Calculated properties

## a 3-layer stack of α-In2Se3 (fourfold side down) in AbBcA CaAbC BcCaB stacking, sites lettered from the bottom, anions in capitals
r2SCAN+rVV10 results
a (fixed at the monolayer value): 4.028 Å

## bilayer of SnSSe (S-Sn-Se from the bottom) on SnSSe (Se-Sn-S from the bottom) sliding from AcB CaB to AcB AbC stacking, stacking listed bottom to top, anions in uppercase
optB86b-vdW results
remark: not checked against measurements
a (fixed at the monolayer value): 3.751 Å
change in the electrostatic potential jump, upper minus lower vacuum: 69.3 mV
half the magnitude of the change in 2D out-of-plane polarization on switching: 0.307 pC/m
2D elastic tensor component C11 of one layer: 67.7 N/m
2D elastic tensor component C12 of one layer: 16.4 N/m

## SnSSe/SnS2 heterobilayer (SnSSe on top, ordered S-Sn-Se from the bottom) under interlayer sliding from AbC AbC to AbC BcA stacking, stacking order: bottom → top, anions: uppercase, in-plane lattices: strained to match
r2SCAN+rVV10 results
remark: not checked against measurements
lattice parameter a: 3.694 Å
isotropic in-plane strain imposed on the SnS2 layer: 1.07 %
ε_biax of the SnSSe (S-Sn-Se from the bottom) layer: -1.12 %
absolute electrostatic potential step across an isolated SnSSe layer on this lattice: 0.303 V
change in the electrostatic potential jump, upper minus lower vacuum: -0.1 mV
half the magnitude of the change in 2D out-of-plane polarization on switching: 0.000 pC/m

## CdI2-type ZnBr2 antiparallel bilayer on the sliding pathway from AbC AcB to AbC BaC, stacking listed bottom to top, anions in uppercase
LDA results
remark: not checked against measurements
a (fixed at the monolayer value): 3.654 Å
change in the electrostatic potential jump, upper minus lower vacuum: -14.4 mV
half the magnitude of the change in 2D out-of-plane polarization on switching: 0.064 pC/m
barrier height along the sliding path: 10.33 meV per unit cell
sliding energy barrier per unit area: 0.893 meV/Å^2
τ_max for interlayer sliding: 215 MPa